Calculated properties

r²SCAN+rVV10 gives Li₂Cd₃Br₈ (space group No. 12) a Li–Br nearest-neighbor distance of 2.50 angstrom and a Cd–Br nearest-neighbor distance of 2.73 angstrom.
r²SCAN+U predicts that MgCoP₂O₇ (space group No. 2) has a Co 3d orbital occupancy per atom of 7.2, an occupied Co 3d band centre relative to the VBM of -2.35 eV, a P 3p orbital occupancy per atom of 1.1, an occupied P 3p band centre relative to the VBM of -6.02 eV, an O 2p orbital occupancy per atom of 5.1 and an occupied O 2p band centre relative to the VBM of -3.55 eV.